Simulation summary

- Ca2MgScAlSiS8 (P2_1/m, monoclinic), (110) slab: r2SCAN meta-GGA surface energy γ 0.7 J/m2
- Cs2InBTe5 (Cc): r²SCAN+rVV10 K_0 14 GPa
- GeTeSe (I212121): r²SCAN+rVV10 formation enthalpy -0.2 eV per atom
- LuCuO2 (R-3m, rhombohedral): r²SCAN's bands and phonons, by Fröhlich's formula larger of the electron and hole Fröhlich coupling constants, using r2SCAN phonons 4.8
- Mn2SnO6 (P-31m, trigonal), start: r²SCAN: G0W0 from r²SCAN QP gap E_g from r2SCAN-based G0W0 2.71 eV, smallest same-spin direct gap from G0W0 on top of r²SCAN 3.00 eV, CBM exchange splitting ΔE_ex (G₀W₀/r²SCAN) 0.00 eV, spin splitting ΔE_VBM (G₀W₀/r²SCAN) 0.00 eV
- Li2GaRhTi2O8 (P43212): r2SCAN meta-GGA net spin moment 0.0 Bohr magnetons per atom
- VO(SeO3)F (P2_1, monoclinic): r²SCAN+rVV10 formation enthalpy -1.8 eV per atom
- ScFe2Sn (I4/mmm, tetragonal): r2SCAN meta-GGA K_0 104 GPa
- NiInSb2 (I-42d, tetragonal), (112) slab, spin-unpolarized: r²SCAN+rVV10 surface energy γ 0.4 J/m2
- Hf8W2Mo3Re10Zn (C2/m, monoclinic): DFT (PBEsol) volume per atom 17 Å^3/atom
- MgCdZnS3 (Cc, monoclinic), P-on-S substitution: the study of a defect (r²SCAN+rVV10, against HSE06's band edges) mid-gap defect formation energy in the most favourable chemical-potential limit 1.25 eV
- Mg2AlNbO6 (R3): r2SCAN meta-GGA formation enthalpy -3.0 eV per atom
- NbMo7 (P4/mmm, tetragonal), (210) slab: r2SCAN meta-GGA surface energy γ 3.3 J/m2
- SrB2C2 (P4/mbm, tetragonal): r2SCAN meta-GGA ρ 3.72 g cm⁻³, E_coh per atom 6.25 eV per atom, DOS(E_F) 0.077 per eV per atom
- CsDyO2 (P6_3/mmc, hexagonal), (0001) slab: HSE06, as a correction to r²SCAN (remark: 4f levels left out) HSE06 ionization potential of the most stable surface 2.55 eV, HSE06 electron affinity -1.63 eV
- Al3UMo4O20 (P-1, triclinic): r²SCAN+U (remark: the magnetic order is undecided) highest magnetic moment on any atom 0.73 Bohr magnetons, magnetization 0.00 T, E(lowest non-FM order) − E(FM) -1 meV per magnetic atom
- ScMgNb2Al3 (P-6m2): r2SCAN meta-GGA theoretical band-gap energy 0.0 eV
- Pd2Ir3Te9 (Cmcm): r2SCAN meta-GGA net spin moment 0.0 Bohr magnetons per atom
- cinnabar HgTe (P3121): r²SCAN+rVV10 hydrogenic donor binding energy 6.2 meV, a_B* of a hydrogen-like donor 36.1 Å, static permittivity ε_s in the screened Coulomb potential of a point charge 32.3
- Mg2CdTeSe2 (Cmc2_1, orthorhombic): HSE06 hybrid DFT theoretical minimum direct energy gap 2.82 eV
- Zn4Re2Te5O26 (P-3): HSEsol formation enthalpy -1.2 eV per atom
- Ni9Pt (P4/mmm, tetragonal): r2SCAN meta-GGA volume per atom 11 Å^3/atom
- K2Ra2BaO4 (Cm, monoclinic): HSE06 hybrid DFT theoretical band-gap energy 2.0 eV
- Ni6Mo2As2O17 (R32, rhombohedral): r²SCAN+U+rVV10 (remark: the magnetic order is undecided) highest magnetic moment on any atom 1.70 Bohr magnetons, magnetization 0.16 T, E(lowest non-FM order) − E(FM) -10.7 meV per magnetic atom